DFT results

Within DFT (PBEsol), the (100) surface of lanthanum hafnium niobium nitride LaHfNbN$_{3}$ in P2$_{1}$/m, #11 (16.7 Å thick film) is found to have a DOS near E$_{F}$ (about ±0.2 eV) of 0.385 states/eV per atom.

The (100) surface of WCoPt2 in I4/mmm (7.5 Å film) was studied in DFT-LDA, where its DOS near E$_{F}$ (about ±0.2 eV) equals 1.238 states/eV per atom, its spin polarisation of the electronic states near the Fermi level equals -42.30 % and its maximum site-projected spin moment equals 1.448 μB.

Within HSE06 hybrid DFT, the (100) surface of YPd3Au4 in Immm (5.9 Å film) is found to have a DOS near E$_{F}$ (about ±0.2 eV) of 0.334 states/eV per atom.

A (100)-oriented slab of intermetallic Mg$_{2}$Ir$_{3}$Zn$_{6}$ (thickness: approx. 9 Å, indexing: ordered cell, substitution: Ca for outermost Mg) was studied in HSE06 hybrid DFT, where its DOS near E$_{F}$ (about ±0.2 eV) equals 0.409 states/eV per atom.

Within r2SCAN+SOC, intermetallic AuCu$_{3}$In(001) surface in Imma, #74 (12.7 Å thick film) is found to have a DOS near E$_{F}$ (about ±0.2 eV) of 0.278 states/eV per atom.

intermetallic MgScGa(10$\bar{1}$0) surface in P6$_{3}$/mmc, #194 (4.1 Å thick film) was studied in r2SCAN meta-GGA, where its DOS near E$_{F}$ (about ±0.2 eV) equals 1.129 states/eV per atom.

Within MS-B86bl, the lanthanum zinc germanide LaZnGe$_{2}$ in Cmcm, #63 is found to have a DOS near E$_{F}$ (about ±0.2 eV) of 0.341 states/eV per atom.

Within BLYP, intermetallic Ta$_{5}$WRu$_{4}$ in P4/mmm, #123 is found to have a DOS near E$_{F}$ (about ±0.2 eV) of 1.036 states/eV per atom.

intermetallic CeRuSn(001) surface in C2/m, #12 (4.8 Å thick film) was studied in HSE06 hybrid DFT, where its DOS near E$_{F}$ (about ±0.2 eV) equals 0.522 states/eV per atom.

intermetallic ScZr$_{2}$In$_{3}$(100) surface in Cmmm, #65 (8.8 Å thick film) was studied in vdW-DF-cx, where its DOS near E$_{F}$ (about ±0.2 eV) equals 0.956 states/eV per atom.

The (110) surface of RuB2 in Pmmn (7.3 Å film) was studied in DFT (PBEsol), where its DOS near E$_{F}$ (about ±0.2 eV) equals 0.341 states/eV per atom.

Within DFT (PBEsol), B1 C3 Sc3 in P4/mmm, #123 is found to have a DOS near E$_{F}$ (about ±0.2 eV) of 0.307 states/eV per atom.

intermetallic NbNi$_{2}$ in Cmcm, #63 was studied in HSE06 hybrid DFT, where its DOS near E$_{F}$ (about ±0.2 eV) equals 0.365 states/eV per atom.

Within r2SCAN+SOC, the (010) surface of lanthanum aluminum germanide La$_{8}$Al$_{2}$Ge in C2/m, #12 (7.8 Å thick film) is found to have a DOS near E$_{F}$ (about ±0.2 eV) of 1.111 states/eV per atom.

intermetallic CoPt$_{2}$Ni(11$\bar{2}$0) surface in R$\bar{3}$m, #166 (8.0 Å thick film) was studied in vdW-DF-cx, where its DOS near E$_{F}$ (about ±0.2 eV) equals 1.367 states/eV per atom, its spin polarisation of the electronic states near the Fermi level equals -59.70 % and its maximum site-projected spin moment equals 2.078 μB.

intermetallic Pt$_{2}$AuZn$_{7}$(11$\bar{2}$0) surface in P3m1, #156 (4.3 Å thick film) was studied in HSE06 hybrid DFT (remark: doubtful), where its DOS near E$_{F}$ (about ±0.2 eV) equals 0.288 states/eV per atom.

Within LDA (VWN), intermetallic CrIr in P4/mmm, #123 is found to have a DOS near E$_{F}$ (about ±0.2 eV) of 0.943 states/eV per atom and an average Fermi velocity of 4.259 10⁵ m/s.

A (110)-oriented slab of tin arsenide SnAs (around 12 angstroms thick, outermost tin swapped out for aluminum) was studied in DFT (PBEsol) (remark: doubtful), where its DOS near E$_{F}$ (about ±0.2 eV) equals 0.413 states/eV per atom.

Within N12, intermetallic CaPd$_{2}$NiGa$_{4}$ in R$\bar{3}$m, #166 is found to have a DOS near E$_{F}$ (about ±0.2 eV) of 0.369 states/eV per atom.

C2 N1 Ti6(100) surface in P4$_{2}$/mnm, #136 (7.4 Å thick film) was studied in r2SCAN meta-GGA, where its DOS near E$_{F}$ (about ±0.2 eV) equals 0.730 states/eV per atom.

Within MS0, the (001) surface of calcium scandium oxide Ca$_{2}$ScO$_{3}$ in Immm, #71 (4.9 Å thick film) is found to have a DOS near E$_{F}$ (about ±0.2 eV) of 0.361 states/eV per atom.

The (100) surface of Ta4In in C2/m (6.8 Å film) was studied in r2SCAN+SOC (remark: doubtful: the cells may differ in a second way, such as a distortion that only some of them made, so their differences needn't come from the stated change), where its DOS near E$_{F}$ (about ±0.2 eV) equals 1.374 states/eV per atom.

Within vdW-DF3-opt1, fluorite-type PtSn$_{2}$(110) surface (9.1 Å thick film) is found to have a DOS near E$_{F}$ (about ±0.2 eV) of 0.321 states/eV per atom.

Within r2SCAN meta-GGA, intermetallic Y$_{2}$ZnIn in P4/mmm, #123 is found to have a DOS near E$_{F}$ (about ±0.2 eV) of 0.643 states/eV per atom and an average Fermi velocity of 3.809 10⁵ m/s.

Within DFT (PBEsol), the barium palladium bismuth antimonide BaPdBiSb in Cmcm, #63 is found to have a DOS near E$_{F}$ (about ±0.2 eV) of 0.353 states/eV per atom.

Within HSE06 hybrid DFT, the (100) surface of vanadium nitride V$_{4}$N$_{3}$ in I4/mmm, #139 (10.1 Å thick film) is found to have a DOS near E$_{F}$ (about ±0.2 eV) of 0.399 states/eV per atom.

The (100) surface of calcium nickel silver germanide CaNiAgGe in P4/nmm, #129 (3.9 Å thick film) was studied in HSE06 hybrid DFT, where its DOS near E$_{F}$ (about ±0.2 eV) equals 0.405 states/eV per atom.

Within vdW-DF3-opt2, CrB-type SrGe is found to have a DOS near E$_{F}$ (about ±0.2 eV) of 0.381 states/eV per atom and an average Fermi velocity of 4.303 10⁵ m/s.

intermetallic Ti$_{2}$CoPd in P4/mmm, #123 was studied in r2SCAN+rVV10, where its DOS near E$_{F}$ (about ±0.2 eV) equals 0.861 states/eV per atom, its average Fermi velocity equals 2.540 10⁵ m/s, its spin polarisation of the electronic states near the Fermi level equals 27.82 % and its maximum site-projected spin moment equals 1.298 μB.

intermetallic Fe$_{3}$Pd$_{5}$ in P4/mmm, #123 was studied in PBEsol+SOC, where its DOS near E$_{F}$ (about ±0.2 eV) equals 0.699 states/eV per atom, its maximum site-projected spin moment equals 3.000 μB and its maximum absolute site-resolved orbital moment m$_{orb}$ equals 0.065 μB.

intermetallic CaMgAuIn(010) surface in Cmc2$_{1}$, #36 (10.4 Å thick film) was studied in r2SCAN meta-GGA, where its DOS near E$_{F}$ (about ±0.2 eV) equals 0.490 states/eV per atom.

Within WC, Zr2RhAu6 in C2/m is found to have a DOS near E$_{F}$ (about ±0.2 eV) of 0.412 states/eV per atom.